{"formula": "rhombohedral ScSbSeTe₂", "sg": "R3m", "case": "2D slab, 1 layer", "xc": "PBE+D3(BJ)", "remark": "doubtful", "electron affinity χ [eV]": 4.84}